Computed values

compound, space group, functional, surface energy [J/m²]
LaPr₂AlN₄(100), Ima2, r²SCAN+rVV10, 1.12